Calculated properties

Crystal, Symmetry, Theory, Result
C₁₄H₂₀Cl₂N₄O₄, P1̄, r²SCAN+rVV10, electron density of states mass 13 m_e; effective density of conduction states at 300 K 1.2e+21 per cm³; distance to the next conduction band 1.18 eV; hole mass 15 m_e; hole density of states mass 12 m_e; effective density of valence states at 300 K 1e+21 per cm³
Cs₂NiVS₄, C2/c, r²SCAN+rVV10, electron density of states mass 8.6 m_e; effective density of conduction states at 300 K 6.3e+20 per cm³; distance to the next conduction band of its spin 0.00 eV; hole mass 11 m_e; hole density of states mass 13 m_e; effective density of valence states at 300 K 1.2e+21 per cm³